With r²SCAN, we obtain for K2Mg(H2P2O7)2·2H2O [P-1, No. 2] a C44 of 12.3 GPa, a C55 of 8.3 GPa, a C66 of 9.6 GPa, a C14 of 0.4 GPa, a C15 of 3.4 GPa and a C16 of 5.9 GPa.

With r²SCAN+rVV10, we obtain for Ga4BiAs3 [Amm2] a C11 of 123 GPa, a C12 of 22.5 GPa, a C13 of 45.0 GPa, a C22 of 124 GPa, a C23 of 45.8 GPa and a C33 of 101 GPa.